r2SCAN+rVV10 predicts that MoCl5 adsorbed on a full inhibitor layer of CF3COOH (bound by CF3COOH + NH2* → C2O2F3* + NH3; 3.4 per nm²) on non-crystalline Si₃N₄ with 4.3 surface NH₂ and 4.3 surface NH per square nanometer (1.16 nm² cell) (remark: not checked against measurements; one patch of a glass that a learned potential made; the slab has a lower form) has an E_ads of the molecule (negative = bound) of -0.70 eV.

optB88-vdW//rev-vdW-DF2 predicts that atomic H adsorbed on Ru(10-15) precovered with 1.8 PhEt per nm² (1.69 nm² cell, PhEt: ethylbenzene) (remark: the same calculation in rev-vdW-DF2 missed its lab check on clean surfaces; the clean surface's cell may differ in width) has a ΔE_ads relative to the clean surface (positive = weaker adsorption) of 0.00 eV.

DFT (PBEsol) predicts that the (11-23) twin boundary in corundum Al2O3 (remark: not checked against measurements) has a σGB (grain boundary energy) of 1.480 J m⁻².

r2SCAN with HSE06 band edges gives Cr on Zr's site in monoclinic ZrO2 (P21/c) (with the pure elements as reservoirs) (remark: not checked against measurements) a formation energy with the Fermi level at midgap of 5.39 eV and a q minimizing the formation energy E_f(q) at EF = Eg/2 above the VBM of -1 e.

r2SCAN+rVV10 predicts that MoO2Cl2 adsorbed on a full inhibitor layer of pivalic acid (bound by tBuCOOH + OH* → C5H9O2* + H2O; 2.8 per nm²) on a-SiO₂ with an OH site density of 4.1 sites/nm² (1.45 nm² cell) (remark: not checked against measurements; one patch of a glass that a learned potential made; the slab has a lower form) has an E_ads of the molecule (negative = bound) of -0.64 eV.

r2SCAN-D4//ωB97X-D3(BJ) predicts that the process RuBr(g) + e⁻ → Ru(g) + Br⁺(g) + 2e⁻ (remark: not checked against measurements; an atom's spin-orbit lowering may be too small) has a thermochemical threshold at 0 K of 15.12 eV.

transition-state theory on r2SCAN+rVV10 (no better than guessing on published processes) predicts that the initial uptake of (benzene)(1,3-cyclohexadiene)ruthenium after the inhibitor butanethiol (100 Pa; a layer with a one-molecule gap in each cell wherever it stays) on bare TiN(100) versus amorphous Si3N4 with 4.3 NH2 and 4.3 NH per nm² (precursor at 10 Pa) (remark: this method missed its lab check on sticking probabilities; first steps on ideal surfaces, not a film's selectivity; one patch of a glass that a learned potential made; the limits are for a further step that takes 1 s or no time; the slab has a lower form; this approach missed its lab check on selectivity; uptake on Si3N4 may be too low; uptake on TiN(100) is rough) has a lower limit of lg(r_TiN(100)/r_Si₃N₄) at 150 °C of -30.9, a lower limit of lg(r_TiN(100)/r_Si₃N₄) at 250 °C of -25.0, a lower limit of lg(r_TiN(100)/r_Si₃N₄) at 350 °C of -21.0, an upper bound on log10(r_TiN(100)/r_Si₃N₄) at 150 °C of -26.3, an upper bound on log10(r_TiN(100)/r_Si₃N₄) at 250 °C of -18.5 and an upper bound on log10(r_TiN(100)/r_Si₃N₄) at 350 °C of -13.4.

scalar-relativistic r2SCAN predicts that a single gas-phase pair of neutral Al and Cl atoms (lowest electronic state found, head-on collision, by centre-of-mass energy) (remark: not checked against measurements) has an internuclear separation at closest approach for E = 1 eV of 1.547 Å, an internuclear separation at closest approach for E = 3 eV of 1.494 Å, an internuclear separation at closest approach for E = 10 eV of 1.367 Å, an internuclear separation at closest approach for E = 30 eV of 1.174 Å, an internuclear separation at closest approach for E = 100 eV of 0.876 Å and an internuclear separation at closest approach for E = 300 eV of 0.623 Å.